Cu3Ag2Mo3 (Amm2, No. 38)
functional: DFT (PBEsol)
remark: without LO-TO splitting
highest phonon wavenumber at q = 0 (without LO–TO splitting): 253 cm^-1

Co3Ti2Lu (P4/mmm, No. 123)
functional: r2SCAN meta-GGA
remark: doubtful: the cells may be in different spin or electronic states, so their differences needn't come from the stated change
highest zone-center phonon frequency of the computed cell: 319.7 cm^-1

ZnCa2F6 (P-3m1, No. 164)
functional: PET-MAD-S 1.6 (machine-learned potential)
G_VRH: 37.51 GPa
Hill Young's modulus E_H: 100.0 GPa
second-order elastic constant C11: 134.0 GPa
second-order elastic constant C12: 72.73 GPa
second-order elastic constant C13: 81.95 GPa
second-order elastic constant C33: 169.6 GPa

Al2YSc2N5 (R3m, No. 160), +1.5% (0001) biaxial strain
functional: DFT (PBEsol)
calculated band-gap energy: 0.15 eV

YSr2S3 (P-3m1, No. 164)
functional: r2SCAN meta-GGA
bulk resistivity at room temperature: 38.6 μΩ-cm

ZrNbAl (P63/mmc)
functional: r2SCAN meta-GGA
calculated band-gap energy: 0.00 eV

Sc2SSe2 (Immm, No. 71)
functional: DFT-LDA
enthalpy of formation: -1.94 eV atom⁻¹

Ag3CuNi (Cm, No. 8), pressurized to 16 GPa
functional: HSE06 hybrid DFT
electronic DOS in a window of about ±0.2 eV centered on the Fermi energy: 0.276 states/eV per atom

Al2PAs (R3m), +2.25% biaxial strain in the (0001) plane, other dimensions held
functional: HSE06 hybrid DFT
calculated lowest direct bandgap: 2.721 eV

Sr2CaAu (P4mm)
functional: HSE06 hybrid DFT
remark: doubtful
mean Fermi velocity ⟨v_F⟩: 3.392 10⁵ m/s

BeCd2SSe2 (P3m1, No. 156)
functional: MACE-MPA-0 (machine-learned potential)
enthalpy of formation: -0.63 eV atom⁻¹

Cd7S5SeTe (R3m, No. 160)
functional: DFT (PBEsol)
cell volume per atom: 21.0 Å^3/atom